formula	space group	functional	result
Cs$_{5}$OCl$_{2}$F	Cmc2$_{1}$, orthorhombic	r²SCAN+rVV10 shifted to the HSE06 gap	refractive index along the a axis at 589 nm 1.71; refractive index along the b axis at 589 nm 1.73; RI at 589 nm (along c) 1.70
La$_{3}$Zn$_{2}$In$_{4}$	C2/m, monoclinic	DFT (r2SCAN)	d ln μ/d ln V of the magnetic moment μ -3.84; bulk modulus of elasticity 54.9 GPa
ZrAu	P4/nmm, tetragonal	DFT (r2SCAN)	unscreened plasma frequency 4.46 eV; Fermi velocity v$_{F}$ (rms) 5.40 ×10⁵ m/s; product of resistivity and mean free path 13.9 ×10⁻¹⁶ Ω m²; ω$_{p}$,min 3.91 eV; maximum plasma energy ħω_p 4.71 eV; figure of merit ρλ along the optimal transport axis 12.3 ×10⁻¹⁶ Ω m²
EuPdIn	P$\bar{6}$2m, hexagonal	DFT (r2SCAN)	mean Bader charge on europium atoms 1.28 e; mean Bader charge on palladium atoms -1.17 e; mean Bader charge on indium atoms -0.11 e
RbPN2	C2/c	hybrid DFT (HSE06)	calculated band gap E$_{g}$ 4.6 eV
C9H13ClO4	P21	r²SCAN+rVV10 shifted to the HSE06 gap	long-wavelength index of refraction 1.62; electronic dielectric constant 2.63; real part of the complex refractive index at 589 nm 1.64; birefringence in the long-wavelength limit 0.172; Δn at 589 nm 0.191; V$_{d}$ 46
C$_{5}$H$_{12}$CdCl$_{3}$N	Cc, monoclinic	r²SCAN+rVV10 shifted to the HSE06 gap	long-wavelength index of refraction 1.70; electronic dielectric constant 2.88; real part of the complex refractive index at 589 nm 1.72; birefringence in the long-wavelength limit 0.023; Δn at 589 nm 0.025; V$_{d}$ 48
Rb$_{2}$LiGa$_{3}$F$_{12}$	R$\bar{3}$m, rhombohedral	hybrid DFT (HSE06)	calculated minimum direct energy gap 7.99 eV; calculated band-gap energy (incl. SOC) 7.86 eV
Rb3CePm2Se6	C2/m	r²SCAN+rVV10	valence band edge splitting ΔE$_{v}$ between spin channels 1.43 eV; CBM offset between the two spin channels 0.05 eV
CrRhAs$_{2}$	Pmn2$_{1}$, orthorhombic	DFT (r2SCAN)	unscreened plasma frequency 2.83 eV; Fermi velocity v$_{F}$ (rms) 3.67 ×10⁵ m/s; product of resistivity and mean free path 25.0 ×10⁻¹⁶ Ω m²; ω$_{p}$,min 2.71 eV; maximum plasma energy ħω_p 2.96 eV; figure of merit ρλ along the optimal transport axis 22.7 ×10⁻¹⁶ Ω m²
cubic FeF$_{3}$	Pm$\bar{3}$m, cubic	r²SCAN+U	Fe 3d electron count per atom (filled states) 5.5; band center ε_3d − E$_{VBM}$ of occupied Fe states -4.56 eV; F 2p electron count per atom (filled states) 5.7; band center ε_2p − E$_{VBM}$ of occupied F states -1.78 eV
Ca$_{2}$Pd$_{2}$In	C2/c, monoclinic	DFT (r2SCAN)	elastic modulus c$_{44}$ 23.8 GPa; elastic modulus c$_{55}$ 31.5 GPa; elastic modulus c$_{66}$ 27.9 GPa; elastic modulus c$_{15}$ -11.6 GPa; elastic modulus c$_{25}$ 3.5 GPa; elastic modulus c$_{35}$ -6.6 GPa
C$_{16}$H$_{16}$BeN$_{2}$O$_{3}$	P$\bar{1}$, triclinic	r²SCAN+rVV10	electron effective mass 4.40 m₀
TiSiO$_{4}$	F$\bar{4}$3m, cubic	DFT (r2SCAN)	Pugh ratio (K/G) 4.39; longitudinal sound velocity 9.15 km s⁻¹; transverse sound velocity 3.82 km s⁻¹; Debye sound velocity v$_{D}$ 4.32 km s⁻¹; characteristic Debye temperature Θ 471 K; lower limit of lattice thermal conductivity 1.2 W/mK
Rb$_{3}$Zn$_{2}$VF$_{9}$	P$\bar{3}$m1, trigonal	r²SCAN+U	magnetisation μ$_{0M}$ 0.17 T
LaY2Au2Zn2Si4	Immm	DFT (r2SCAN)	bulk modulus 101 GPa